DFT results

Compound	Space group	Method	Calculated band gap [eV]	experiment
Bi2SeTe2	R3m	HSE06@PBE	0.75	Bi2SeTe2 (R-3m): band gap = 0.29 eV (maximum of Bi2Te3-Bi2Se3 solid solutions, near this composition)